Task: estimate the B3LYP-D4/C-PCM result for the aqueous Si(OH)2F-OSiH3 + H2F3⁻ reaction (Si–O cleavage, SiO2 cluster model) (3 further explicit waters, etchant at 1 mol/L, associative path) (remark: this method missed its lab check).
Answer: increase in Gibbs energy at 25 °C across the pair of points setting the barrier in ωB97M-V 40.0 kJ/mol

Q: What does B3LYP-D4/C-PCM give for the aqueous cleavage of the Si-Ge bond of SiH(GeH3)(OH)-GeH3 (a cluster model of SiGe) by HF2⁻ (3 further explicit waters, etchant at 1 mol/L, associative path) (remark: this method missed its lab check; a lower path may exist; ωB97M-V's barriers for Ge and SiGe are far above those from measured etch rates)?
A: The increase in Gibbs energy at 25 °C across the pair of points setting the barrier in ωB97M-V is 74.8 kJ/mol.